crystal  symmetry  case  method  result
orthorhombic MgZn2S3  Cmc21  -  r2SCAN  largest linear electro-optic coefficient 1.05 pm/V; maximum n³r 11.1 pm/V; largest n³r divided by the dielectric constant along the field 1.39 pm/V
orthorhombic CuScZrSe4  Imma  for T = 600 K  r2SCAN  phonon thermal conductivity 1.9 W m-1 K-1; κ_lat without phonon-isotope scattering 1.9 W m-1 K-1; κL at 100 nm grain size 1.4 W m-1 K-1; lattice thermal diffusivity αL 1.1 mm²/s; CV 1.76 MJ/(m³ K); heat-capacity-weighted anharmonic phonon linewidth as a percentage of frequency 5.4